First-principles data

Compound & Space group & Case & Method & Remark & Result \\
\hline
SnCd2SiP4 & I-4, #82 & v_Si, at the allowed chemical potentials that minimize its formation energy & r²SCAN with HSE06 band edges & - & energy of defect formation with the Fermi level at the gap centre 1.53 eV \\
VTl3Se4(100) & I-43m, #217 & top layer 2 Se, then Tl3V & r²SCAN+rVV10 & - & Se surface-atom displacement along the outward normal, referenced to the slab center -0.04 angstrom \\
monoclinic hafnium dioxide & - & nearest-neighbor Zr_Hf–Ba_Hf pair & PBE0 & - & association energy (Ba_Hf′′ + Zr_Hf× ⇌ (Ba_Hf-Zr_Hf)′′, energy released on pairing) 0.04 eV \\
SnMg2GeP4(101) & I-4, #82 & top layer half a plane of P, then Mg, from the bulk band edges & r2SCAN meta-GGA & - & CBM depth below vacuum 3.72 eV \\
strontium hydroxide & Pnma, #62 & Cl_O, Wyckoff position 4c at (0.37, 0.25, 0.87), growth conditions giving the defect its lowest formation energy & r²SCAN with HSE06 band edges & - & energy of defect formation with the Fermi level at the gap centre 1.22 eV \\
defect chalcopyrite zinc aluminum telluride & - & Te_Zn & HSE06 hybrid DFT & further charges may be stable & (+2/+1) level relative to the valence band maximum 0.15 eV; (+2/+1) level's depth below the conduction band minimum 2.29 eV; (+1/0) level relative to the valence band maximum 0.54 eV; (+1/0) level's depth below the conduction band minimum 1.90 eV; (0/-2) level relative to the valence band maximum 1.54 eV; (0/-2) level's depth below the conduction band minimum 0.90 eV \\
Ag6W3O20Te4 & C2/c, #15 & N_O, at (0.23, 0.41, 0.45), Wyckoff 8f, μi from equilibrium with the crystal's decomposition phases & r²SCAN with HSE06 band edges & - & defect formation energy at the valence band maximum (q = +1) 4.24 eV; defect formation energy at the valence band maximum (q = 0) 4.47 eV; defect formation energy at the valence band maximum (q = -1) 5.43 eV \\
strontium thioaluminate(010) & Fddd, #70 & top layer half a plane of Sr, then S, from the bulk band edges & r2SCAN meta-GGA & - & VBM depth below vacuum 6.24 eV \\
cesium bismuth bromide perovskite & - & Pb_Bi & r²SCAN+rVV10 with HSE06 band edges & - & number of unpaired spins in charge state +1 0.00; number of unpaired spins in charge state 0 1; number of unpaired spins in charge state -1 0.00 \\
α-silicon nitride & - & Nb_Si, multiplicity 6, Wyckoff letter c, fractional position 0.08, 0.51, 0 & DD-RSH-CAM & - & E_ZPL (electron capture, initial charge +1) 4.01 eV; E_rel (e⁻ capture at q = +1) 0.71 eV; avg. phonon energy (e⁻ capture at q = +1) 116 meV; lower limit of the Huang-Rhys parameter for electron capture at q = +1 6.1; classical electron capture barrier ΔEb (initial charge +1) 3.81 eV; peak emission energy Eem for electron capture at charge +1 (if radiative) 3.30 eV \\
2H-MoSe2 & P63/mmc & interstitial Mo, in the growth that favours it most & r²SCAN+rVV10 with HSE06 band edges & - & defect formation energy at the valence band maximum (q = -4) 10.66 eV \\
half-Heusler CoHfSb & - & Ge_Sb, at the allowed chemical potentials that minimize its formation energy & r²SCAN with HSE06 band edges & - & energy of defect formation with the Fermi level at the gap centre 0.18 eV \\
cristobalite-type germanium oxide & P4_12_12, #92 & Cr_Ge & r²SCAN with HSE06 band edges & - & (+2/+1) level relative to the valence band maximum 0.86 eV; (+2/+1) level's depth below the conduction band minimum 4.59 eV; (+1/0) level relative to the valence band maximum 2.43 eV; (+1/0) level's depth below the conduction band minimum 3.01 eV; (0/-1) level relative to the valence band maximum 5.05 eV; (0/-1) level's depth below the conduction band minimum 0.40 eV \\
ZrO2 & P42/nmc & La on Zr's site & r²SCAN with HSE06 band edges & - & (0/-1) level relative to the valence band maximum 0.93 eV \\
Ga2MgF6(11-1) & C2/c, #15 & top layer F (out of MgF), then Mg (out of MgF) and 3 F & r2SCAN meta-GGA & - & F surface-atom displacement along the outward normal, referenced to the slab center 0.12 angstrom \\
SnNa2K3P3 & Cmce, #64 & v_P, at (x, y, z) = (0.16, 0.22, 0.6), Wyckoff 16g & DD-RSH-CAM & further charges may be stable & (+2/+1) level relative to the valence band maximum 0.31 eV; (+2/+1) level's depth below the conduction band minimum 1.95 eV; (+1/0) level relative to the valence band maximum 1.76 eV; (+1/0) level's depth below the conduction band minimum 0.50 eV \\